[SG4] Cs4CdZnSn2 intermetallic (No. 12): lowest zone-center optical phonon frequency (negative if imaginary) = 30.59 cm^-1
[HSE06 hybrid DFT] MnBa2B2O6 (No. 12), antiferromagnetic order between adjacent (010) planes: largest atomic spin magnetic moment = 4.598 μB
[r2SCAN meta-GGA] CoGaAl (P42/mmc), +2% uniaxial strain along [001]: cell parameter a = 4.059 Å, c-axis lattice parameter = 5.342 Å, mass per unit volume = 5.872 g/cc, mean nearest-neighbour (NN) spacing = 2.430 Å, minimum first-shell coordination distance d_min of Co = 2.430 Å, largest Co–ligand distance in the first coordination shell = 2.671 Å
[HSE06 hybrid DFT] Hf2Ni3CuAl2 intermetallic (No. 156), P = 6 GPa: computed energy band gap = 0.00 eV
[DFT (PBEsol)] PuSn intermetallic (No. 225) (remark: not the ground state): cell volume per atom = 29.3 Å^3/atom
[N12-SX] sodium indium aluminum selenide Na2InAlSe4 (No. 82): cell volume per atom = 28.3 Å^3/atom
[PET-OMat-S (machine-learned potential)] Al3Ga4Sb4As3 (No. 44): lowest zone-center optical phonon frequency (negative if imaginary) = 39.04 cm^-1
[HSE06 hybrid DFT] NiHgC6N6 (Fm-3m): lowest zone-center optical phonon frequency (negative if imaginary) = 39.53 cm^-1